DFT results

crystal; symmetry; case; theory; result
Mo2SSe3; -; 2D sheet, εxx = +4%, other strain components zero, x ∥ shortest lattice vector; DFT (PBE); "avg. NN distance rNN 2.479 angstrom; thickness between the outermost atoms 3.349 angstrom; min. S–1NN distance 2.407 angstrom; maximum first-shell S–neighbour separation r_max 2.444 angstrom"
GeSiO4; P2; on the lattice of SnSiO4; DFT (PBEsol); "avg. NN distance rNN 1.665 angstrom; Ge-site bond length averaged over the 4 nearest neighbours 1.748 angstrom"